* orthorhombic PbCu3O2Se2 (Fmm2, #42): HSE06 average DOS within approximately ±0.2 eV of the Fermi level 0.184 states/eV per atom
* monoclinic FePt2Pd6 (C2/m, #12), +4.5% shear strain between [001] and [010]: GGA-PBEsol average DOS within approximately ±0.2 eV of the Fermi level 1.093 states/eV per atom, spin polarization ratio near the Fermi energy -7.78 %, max. atomic spin moment ms 3.335 Bohr magnetons, strain energy 9.512 meV per atom, τ_shear 4.712 GPa
* tetragonal ordered AlTe0.5S0.5 (P4/mmm, #123): WC average DOS within approximately ±0.2 eV of the Fermi level 0.350 states/eV per atom, Fermi-surface average of vF 8.283 10⁵ m/s
* orthorhombic Nb3CAs (Cmcm, #63): N12 average DOS within approximately ±0.2 eV of the Fermi level 0.552 states/eV per atom
* tetragonal Pd2CuIn (P4/mmm, #123), +2% biaxial strain in the (110) plane, other dimensions held: r²SCAN average DOS within approximately ±0.2 eV of the Fermi level 0.219 states/eV per atom, average in-plane stress (σxx + σyy)/2 (tensile > 0) 6.133 GPa
* Sn3S4SeTe (P3m1): r2SCAN+D3(BJ) average DOS within approximately ±0.2 eV of the Fermi level 0.165 states/eV per atom
* WRu2Zn (P4/mmm): HSE06 average DOS within approximately ±0.2 eV of the Fermi level 0.376 states/eV per atom, Fermi-surface average of vF 4.082 10⁵ m/s, Hill-averaged shear modulus GH 110.6 GPa, Young's modulus E in the Hill approximation 288.4 GPa, C11 375.9 GPa, C12 236.0 GPa
* hexagonal MnNi6Zn (P-6m2, #187), -1.2% uniaxial strain along [1-100]: GGA-PBEsol average DOS within approximately ±0.2 eV of the Fermi level 1.060 states/eV per atom, spin polarization ratio near the Fermi energy -29.89 %, max. atomic spin moment ms 3.016 Bohr magnetons, stress along the uniaxial loading direction (positive for tension) -2.873 GPa
* Ta2Ge3 (C2/m): GGA-PBEsol average DOS within approximately ±0.2 eV of the Fermi level 0.304 states/eV per atom
* trigonal ordered Sn0.5Ge1.5C (P3m1, #156): GGA-PBEsol average DOS within approximately ±0.2 eV of the Fermi level 0.155 states/eV per atom
* hexagonal Zr6GaP2 (P-62m, #189), +3% biaxial strain in the (0001) plane: r²SCAN average DOS within approximately ±0.2 eV of the Fermi level 0.312 states/eV per atom, strain energy 25.87 meV per atom, average in-plane stress (σxx + σyy)/2 (tensile > 0) 6.904 GPa
* Nb2TaVGe2 (Immm), on the lattice of Zr2TaVGe2: r²SCAN average DOS within approximately ±0.2 eV of the Fermi level 0.636 states/eV per atom, Hill-averaged shear modulus GH 54.32 GPa, Young's modulus E in the Hill approximation 142.6 GPa, Poisson's ratio (Hill) 0.312, aggregate compressional wave velocity VP 4.755 km/s, S-wave velocity of the polycrystalline material 2.483 km/s
* tetragonal ordered LaAs0.8Sb0.2 (I4/mmm, #139): SCAN average DOS within approximately ±0.2 eV of the Fermi level 0.055 states/eV per atom
* hexagonal Ba2PdNiSb2 (P-6m2, #187), -1.2% biaxial strain in the (0001) plane: r²SCAN average DOS within approximately ±0.2 eV of the Fermi level 0.642 states/eV per atom, spin polarization ratio near the Fermi energy -37.39 %, max. atomic spin moment ms 0.342 Bohr magnetons, strain energy 3.917 meV per atom, average in-plane stress (σxx + σyy)/2 (tensile > 0) -1.738 GPa
* MgNi5Sn (P4/mmm): LAK average DOS within approximately ±0.2 eV of the Fermi level 0.982 states/eV per atom
* hexagonal Zr4InCdC2 (P-6m2, #187): WC average DOS within approximately ±0.2 eV of the Fermi level 0.590 states/eV per atom
* monoclinic Ni7Cu3 (C2/m, #12): BEEF-vdW average DOS within approximately ±0.2 eV of the Fermi level 1.170 states/eV per atom, spin polarization ratio near the Fermi energy -65.79 %, max. atomic spin moment ms 0.523 Bohr magnetons
* Mn4FeIr3 (I4/mmm): optB88-vdW average DOS within approximately ±0.2 eV of the Fermi level 0.773 states/eV per atom, spin polarization ratio near the Fermi energy 74.13 %, max. atomic spin moment ms 2.919 Bohr magnetons
* tetragonal RhCuAl3 (I4mm, #107): LDA average DOS within approximately ±0.2 eV of the Fermi level 0.391 states/eV per atom
* trigonal CoCu (P-3m1, #164), at 15 GPa: MVS average DOS within approximately ±0.2 eV of the Fermi level 0.602 states/eV per atom, spin polarization ratio near the Fermi energy -58.16 %, max. atomic spin moment ms 1.779 Bohr magnetons
* tetragonal Si5C3 (P-4m2, #115), at 6 GPa: GGA-PBEsol (remark: doubtful) average DOS within approximately ±0.2 eV of the Fermi level 0.247 states/eV per atom
* Sc2ZrTiCo4 (P4/mmm), +3.6% biaxial strain in the (100) plane, other dimensions held: r²SCAN (remark: doubtful) average DOS within approximately ±0.2 eV of the Fermi level 0.402 states/eV per atom, spin polarization ratio near the Fermi energy 60.89 %, max. atomic spin moment ms 1.403 Bohr magnetons, strain energy 33.14 meV per atom, average in-plane stress (σxx + σyy)/2 (tensile > 0) 8.952 GPa
* Cu2NiSn (R3m): AM05 average DOS within approximately ±0.2 eV of the Fermi level 0.419 states/eV per atom
* rhombohedral Cu3AuSn6 (R-3m, #166): vdW-DF-C09 average DOS within approximately ±0.2 eV of the Fermi level 0.413 states/eV per atom